crystal  system  theory  remark  trap level Et(0/-1) referenced to EV of orthorhombic HfO2 [eV]  trap level Et(-1/-2) referenced to EV of orthorhombic HfO2 [eV]
interstitial O near the interface of orthorhombic HfO2(100) on amorphous SiO2  4.8 Å into the amorphous SiO2 from interface 1, bonded to 2 Si at charge 0, bonded to 2 Si at charge -2  r²SCAN  one site in one model; a metastable level in HSE06; the defect moves or rebonds away from this site; its depth differs with its charge; the same calculation in HSE06 missed its lab check  2.20  1.76